Simulation summary

compound	symmetry	system	functional	remark	specific surface energy [J/m²]
Pb4SnSe2Te3	Imm2	(010) facet, 12.6 Å thick film	r²SCAN	-	0.1
CsTlCu2Cl4	I222	(010) facet, 7.9 Å thick film	r²SCAN	-	0.1
Sc2C	P-3m1	(10-10) surface, 14.2 Å film	LDA	doubtful: it includes the strain energy of another functional's geometry	1.9
ordered Ba2As0.5P0.5	P4/mmm	(101) facet, 4.4 Å thick film	r2SCAN+D3(BJ)	-	0.5
SrAuP	Immm	(100) facet, 8.6 Å thick film	PET-OMat-S (machine-learned potential)	-	0.7
PtPd2Au	C2/m	(11-20) facet, 5.6 Å thick film	EAM (force field)	-	1.8
ErH3O3	P63/m	(0001) facet, 5.2 Å thick film	r²SCAN	not the ground state; doubtful: the run may have ended in a false, metastable or unconverged electronic or spin state	0.8
BaPdAg2	R-3m	(11-20) facet, 9.3 Å thick film	PET-OMat-S (machine-learned potential)	-	0.6